Calculated properties

[r2SCAN+rVV10] a free-standing (110) film of 8 cation layers cut from polar orthorhombic (Pca21) Hf0.5Zr0.5O2, polar axis c, Hf and Zr in alternate planes, with 1 × (O added as a peroxide) on each face per 37 Å² cell (remark: not checked against measurements): spacing between cation layers 1 and 2 (counted from the surface, mean of both faces) = 1.447 Å, spacing between cation layers 2 and 3 (counted from the surface, mean of both faces) = 2.125 Å, spacing between cation layers 3 and 4 (counted from the surface, mean of both faces) = 1.558 Å, spacing between cation layers 4 and 5 (counted from the surface, mean of both faces) = 2.071 Å